DFT (r2SCAN) predicts that Pd3B [No. 62] has an elastic tensor component C44 of 33.2 GPa, an elastic tensor component C55 of 67.7 GPa and an elastic tensor component C66 of 60.3 GPa.
DFT (r2SCAN) gives Li9Ge4 [Cmcm] an elastic tensor component C11 of 81.1 GPa, an elastic tensor component C12 of 28.8 GPa, an elastic tensor component C13 of -4.6 GPa, an elastic tensor component C22 of 81.3 GPa, an elastic tensor component C23 of -4.6 GPa and an elastic tensor component C33 of 122 GPa.